Simulation summary

Crystal  Space group  Case  expt.  Theory  Remark  Result
FeV  Pm$\bar{3}$m  (001) in-plane biaxial strain of -3%, no out-of-plane cell relaxation  unstrained FeV (CsCl type, ordered, Pm-3m): ordered moment 1.14 μB (for Fe, approximate, derived from sublattice moments of 80% ordered sample)  HLE17  doubtful: the run may have ended in a false, metastable or unconverged electronic or spin state  density of states within about 0.2 eV of the Fermi level 1.185 states/eV per atom; mean Fermi velocity 3.108 10⁵ m/s; spin polarisation near the Fermi level 70.73 %; largest spin moment on one atom 1.211 μB
AuSn2In  I4/mmm  on the lattice of AuAg2In  -  LDA (VWN)  -  density of states within about 0.2 eV of the Fermi level 0.365 states/eV per atom
trigonal barium silicide  P$\bar{3}$m1  -  -  HSE06  -  density of states within about 0.2 eV of the Fermi level 0.225 states/eV per atom; mean Fermi velocity 6.258 10⁵ m/s
Ti$_{3}$Ga  P6$_{3}$/mmc  lattice parameters set to Ti$_{3}$Sn values  -  PBEsol+SOC  -  density of states within about 0.2 eV of the Fermi level 1.036 states/eV per atom
Sc2RuGa  P4/mmm  at 1.5 GPa  -  MS-B86bl  -  density of states within about 0.2 eV of the Fermi level 0.402 states/eV per atom; mean Fermi velocity 5.253 10⁵ m/s
YZrP2  P4/mmm  -  -  HSE06  -  density of states within about 0.2 eV of the Fermi level 0.282 states/eV per atom; mean Fermi velocity 8.337 10⁵ m/s
BaIn$_{2}$  Imma  +1.5% isotropic strain within the (001) plane  -  HSE06  -  density of states within about 0.2 eV of the Fermi level 0.157 states/eV per atom; energy relative to the unstrained cell 2.915 meV/atom; mean in-plane stress, positive in tension 0.913 GPa
ZrTa$_{5}$  Cmmm  -  -  r2SCAN  -  density of states within about 0.2 eV of the Fermi level 1.435 states/eV per atom; Drude plasma energy (mean over directions) 6.112 eV; resistivity times mean free path, ρλ (mean over directions) 6.030 10⁻¹⁶ Ω m²